First-principles data

PBEsol gives tetragonal Ta2MoNi (P4/mmm) a lowest optical phonon frequency at Γ (imaginary shown as negative) of 98.27 cm⁻¹. PET-OMat-S (machine-learned potential) predicts that rhombohedral Cd4MgS4Se (R3m) has a lowest optical phonon frequency at Γ (imaginary shown as negative) of 29.48 cm⁻¹. r2SCAN gives Y6BiO12 (R-3) (-1.6% uniaxial strain along [0001]) a lowest optical phonon frequency at Γ (imaginary shown as negative) of 126.7 cm⁻¹. r2SCAN gives tetragonal BaCuSn3 (I4mm) a lowest optical phonon frequency at Γ (imaginary shown as negative) of 67.80 cm⁻¹. PET-MAD-S 1.6 (machine-learned potential) predicts that PdAl2 (Fm-3m) (+2.25% shear strain between [110] and [001]) has a lowest optical phonon frequency at Γ (imaginary shown as negative) of 229.9 cm⁻¹. r2SCAN gives monoclinic Y2SnSe4 (C2/m) a lowest optical phonon frequency at Γ (imaginary shown as negative) of 36.48 cm⁻¹. rev-vdW-DF2 gives 2H-tungsten diselenide (shear strain of +2.25% between the [1-100] and [11-20] directions) a lowest optical phonon frequency at Γ (imaginary shown as negative) of 15.43 cm⁻¹. HSE06 gives Ag2ZnSnS4 (I-42m) (+1.5% biaxial strain in the (001) plane) a lowest optical phonon frequency at Γ (imaginary shown as negative) of 50.59 cm⁻¹. r2SCAN+D4 gives tetragonal NaLiSrSiO4 (I-4) a lowest optical phonon frequency at Γ (imaginary shown as negative) of 160.9 cm⁻¹, a mean electronic dielectric constant ε∞ of 2.817, a direction-averaged n(0) of 1.679 and a signed birefringence (nε − nω) of 0.026. PBEsol predicts that tetragonal Sc2RuIn (P4/mmm) (at 1.5 GPa) has a lowest optical phonon frequency at Γ (imaginary shown as negative) of 112.2 cm⁻¹. r2SCAN gives tetragonal BeCdO2 (I-42d) a lowest optical phonon frequency at Γ (imaginary shown as negative) of 124.5 cm⁻¹, a directionally averaged lattice thermal conductivity κL at 300 K of 8.888 W/mK, a lattice thermal conductivity perpendicular to the c axis at 300 K of 9.200 W/mK, a lattice thermal conductivity κL along c at 300 K of 8.266 W/mK and a κl,avg (300 K, no isotope scattering) of 9.094 W/mK. r2SCAN+D3(BJ) gives SiSTe (R-3m) (-0.75% biaxial strain in the (0001) plane) a lowest optical phonon frequency at Γ (imaginary shown as negative) of 23.75 cm⁻¹. MACE-MPA-0 (machine-learned potential) gives rhombohedral Ga2In2AlN5 (R-3m) (using the Sc2In2AlN5 cell parameters) a lowest optical phonon frequency at Γ (imaginary shown as negative) of -151.1 cm⁻¹. rVV10 gives monoclinic Bi4Te4SeS (P2/m) a lowest optical phonon frequency at Γ (imaginary shown as negative) of 35.18 cm⁻¹. PET-MAD-S 1.6+D3(BJ) (machine-learned potential) gives trigonal Ca2In2S5 (P-3m1) ((0001)-plane biaxial strain: +1.6%, cell clamped out of plane) a lowest optical phonon frequency at Γ (imaginary shown as negative) of 31.86 cm⁻¹. PET-OMAD-S (machine-learned potential) gives CaLaSi2 (Cmcm) a lowest optical phonon frequency at Γ (imaginary shown as negative) of 98.84 cm⁻¹. PET-MAD-S 1.6 (machine-learned potential) gives orthorhombic Cu4Si (Cmmm) a lowest optical phonon frequency at Γ (imaginary shown as negative) of 74.92 cm⁻¹. r2SCAN predicts that hexagonal Sc2Ni2Te (P-6m2) has a lowest optical phonon frequency at Γ (imaginary shown as negative) of 87.39 cm⁻¹. r2SCAN gives trigonal SnCSi (P3m1) a lowest optical phonon frequency at Γ (imaginary shown as negative) of 54.34 cm⁻¹. HSE06 gives Hf2SnSb3 (P-4m2) (+2.25% biaxial strain in the (100) plane) a lowest optical phonon frequency at Γ (imaginary shown as negative) of 47.88 cm⁻¹. PBEsol gives InGa2AlO6 (R-3) (-0.75% biaxial strain in the (0001) plane) a lowest optical phonon frequency at Γ (imaginary shown as negative) of 112.0 cm⁻¹, a mean electronic dielectric constant ε∞ of 4.043, a direction-averaged n(0) of 2.011 and a signed birefringence (nε − nω) of -0.165. LDA predicts that MgAgAs-type TiPtGe (under uniaxial strain of +1% in the [001] direction) has a lowest optical phonon frequency at Γ (imaginary shown as negative) of 200.8 cm⁻¹. r2SCAN gives wurtzite beryllium telluride (at 4 GPa) a lowest optical phonon frequency at Γ (imaginary shown as negative) of 68.19 cm⁻¹, a directionally averaged lattice thermal conductivity κL at 300 K of 79.84 W/mK, a lattice thermal conductivity perpendicular to the c axis at 300 K of 81.47 W/mK, a lattice thermal conductivity κL along c at 300 K of 76.58 W/mK and a κl,avg (300 K, no isotope scattering) of 156.2 W/mK. PET-MAD-S 1.6 (machine-learned potential) gives Cd7S2Te5 (R3m) a lowest optical phonon frequency at Γ (imaginary shown as negative) of 16.15 cm⁻¹, a directionally averaged lattice thermal conductivity κL at 300 K of 2.751 W/mK, a lattice thermal conductivity perpendicular to the c axis at 300 K of 2.739 W/mK, a lattice thermal conductivity κL along c at 300 K of 2.775 W/mK and a κl,avg (300 K, no isotope scattering) of 2.782 W/mK.